{"formula": "the intermediate in the aqueous oxidation of the Si-Si bond of Si(SiH3)(SnH3)(OH)-SiH3 (a cluster model of SiGeSn) by H2O2", "case": "3 further explicit waters, etchant at 1 mol/L, multistep oxidation; at this point: adduct", "xc": "B3LYP-D4/C-PCM", "interatomic distance r(Si-Si) for the bond to the departing group [Å]": 2.337}
{"formula": "first transition structure for aqueous HF scission of the Si-Si bond of the silicon cluster model Si(OH)₃-SiF₃", "case": "3 further explicit waters, etchant at 1 mol/L, associative path; at this point: Si-F forms and 2 H transfers", "xc": "B3LYP-D4/C-PCM", "interatomic distance r(Si-Si) for the bond to the departing group [Å]": 2.316, "magnitude of the imaginary vibrational frequency [1/cm]": 110, "bond-forming Si–F distance [Å]": 2.092, "entering group–reaction centre–leaving group angle [deg]": 73}